We ran DFT (r2SCAN) on silicon-doped tetragonal-phase Hf0.5Zr0.5O2 (P42/nmc), doping level 6.25% of cation sites (εxx = εyy = -1% referred to the polar phase's (001) plane, this phase's own lowest-energy orientation, one SQS realization, Hf15Zr15Si2O64) (remark: the same calculation in r2SCAN+rVV10 missed its lab check; the monoclinic phase is strongly distorted; the tetragonal cell is distorted, and is tetragonal only on average) and found that its relative energy ΔE (vs. monoclinic film) is 1.0 meV per formula unit.